First-principles data

Ba2 Cu1 S3 [Immm] by r2SCAN+rVV10 -> modulus of rigidity (G) 28 GPa, Young's modulus of elasticity 71 GPa
Os1 P4 Si2 [Cc] by r²SCAN -> modulus of rigidity (G) 111 GPa, Young's modulus of elasticity 269 GPa